Computed values

HSE06@PBE predicts that a slab model of the (100) surface of GaAl2As3 (~10 Å thick ({110} of the parent cubic lattice), outermost As replaced by P) has an electron affinity (EA) of 4.2 eV.
DFT-PBE gives the (100) face of GaIn2PAs2 [I-4m2] (6.3 Å thick) an electron affinity (EA) of 4.5 eV.
DFT-PBEsol gives the (11-20) face of ordered In0.4Al0.6Sb [R3m] (8.9 Å thick) an electron affinity (EA) of 4.1 eV.
DFT-PBE gives the (110) face of roquesite (copper indium sulfide) (9.7 Å thick) an electron affinity (EA) of 4.4 eV. In experiments on CuInS2 (chalcopyrite, I-42d), the electron affinity is 4.04 eV.
DFT (LDA) gives the (100) face of InScO3 [C2/m] (17.2 Å thick) an electron affinity (EA) of 4.3 eV.
PBE+D3(BJ) predicts that the (101) face of rutile germanium oxide [P42/mnm] (9.7 Å thick) has an electron affinity (EA) of 5.6 eV.
DFT-PBEsol gives the (001) face of ordered Ge0.5Si0.5O2 [C2] (6.3 Å thick) an electron affinity (EA) of 5.2 eV.
HSE06@PBE predicts that a 2D form of GeBiSbTe4 [R3m] (layer number N = 1) (remark: doubtful) has an electron affinity (EA) of 4.0 eV.